Simulation summary

crystal & system & method & remark & change in the product's energy relative to the separated reactants on including ZPE [eV] \\
\hline
clean Si(001)-2×1 with rebonded SB steps & reaction Si2H6(g) → Si2H5* + H* (dissociative adsorption) at two neighbouring rebonded atoms at a step's foot (bare Si and bare Si), 4.73 nm² cell & r2SCAN+rVV10 & a structure isn't fully relaxed; the steps were kept buckled, though a level form with spins is lower in some methods & 0.06 \\